First-principles data

MgAu₈Ga₂ (space group P1̄) by DFT-r2SCAN → electronic DOS in a window of about ±0.4 eV centered on the Fermi energy 0.252 states/eV per atom